A surface Zn atom (bonded to 3 O, and to N of the adsorbate; 1.0 Å below the adsorbate-free surface's top heavy atom) beside intact adsorbed SiMe2(NMe2)2 on OH-terminated amorphous InGaZnO4 (6.9 OH nm⁻²) (areal coverage of 0.86 per square nanometer) was studied in PBEsol ΔSCF on r2SCAN+rVV10 geometries (remark: its lab check passed, but had no case like this; one small patch, and a learned potential made the glass; the surface is metastable, as it has a lower form; its calibration, in a metal, may not carry over; a bond of the surface opens), where its core-level Zn 2p3/2 binding energy (from the vacuum level of the adsorbate-free surface, calibrated to one measured line) equals 1025.72 eV.
Within HSE06 ΔSCF on r2SCAN+rVV10 geometries, a surface Zn atom (bonded to 3 O, and to F of the adsorbate; 1.2 Å below the adsorbate-free surface's top heavy atom) beside reacted HF (split into F (on Zn) and H (on O)) on hydroxylated wurtzite ZnO(0001), with 5.6 bridging OH per nm² (coverage 0.92 per nm²) (remark: its lab check passed, but had no case like this; the slab has an unscreened polarization field; the slab's own field lowers the top's lines by roughly 0.2 eV against the substrate's; its calibration, in a metal, may not carry over; other products may be lower) is found to have a core-level Zn 2p3/2 binding energy (from the vacuum level of the adsorbate-free surface, calibrated to one measured line) of 1024.33 eV.